gaseous Ru(NH2)2Cl4 was studied in r2SCAN-D4//ωB97X-D3(BJ) (remark: the singlet is spin-contaminated, so the true gap may be twice this; spin-contaminated; a species has a lower, rearranged form), where its E$_S$ − E$_T$ equals 2.5 kJ/mol.